Calculated properties

When Mn on W's site in WO3 (P21/c) is calculated with r2SCAN with HSE06 band edges (remark: a further charge may be stable; this method missed its lab check), the q<sub>max</sub> (stable charge states) is 1 e.
We ran r2SCAN with HSE06 band edges on lead on the carbon site in Si<sub>2</sub>CN<sub>4</sub> (Aea2, No. 41) (remark: a further charge may be stable) and found that its q<sub>max</sub> (stable charge states) is 1 e.
When interstitial Ag in GaAl7N8 (Cm) (an ordered alloy) is calculated with r2SCAN with HSE06 band edges (remark: a lower state may be missing), the q<sub>max</sub> (stable charge states) is 2 e and the lowest value of q among the stable charge states is -1 e.
We ran r2SCAN with HSE06 band edges on interstitial argon in rhombohedral AlLaO<sub>3</sub> (remark: the carriers may be the host's own; a lower state may be missing) and found that its q<sub>max</sub> (stable charge states) is 2 e and its lowest value of q among the stable charge states is 0.00 e.
We ran hybrid DFT (HSE06) on fluorine on the oxygen site in cubic La<sub>2</sub>O<sub>3</sub> (Ia-3, No. 206) (remark: a further charge may be stable; this method missed its lab check) and found that its q<sub>max</sub> (stable charge states) is 1 e and its lowest value of q among the stable charge states is 0.00 e.
When bromine on the fluorine site in α-CaF<sub>2</sub> is calculated with r2SCAN with HSE06 band edges (remark: a further charge may be stable), the q<sub>max</sub> (stable charge states) is 2 e.
We ran DD-RSH-CAM on phosphorus on the magnesium site in Zn<sub>7</sub>MgSe<sub>8</sub> (F-43m, No. 216) (chemically ordered alloy) and found that its q<sub>max</sub> (stable charge states) is 3 e and its lowest value of q among the stable charge states is -1 e.
We ran hybrid DFT (HSE06) on erbium on the magnesium site in normal spinel Al<sub>2</sub>MgO<sub>4</sub> (remark: a further charge may be stable; this method missed its lab check) and found that its q<sub>max</sub> (stable charge states) is 1 e and its lowest value of q among the stable charge states is 0.00 e.